Formula & System & Method & Effective coordination number of N & Mean bond length of N [Å] \\
\hline
rock salt-type GaN:Li,Nb (4.17% Li, 4.17% Nb, relative to all cations) & fully relaxed, single Ga44Li2Nb2N48 SQS & r2SCAN+rVV10 & 5.9 & 2.106 \\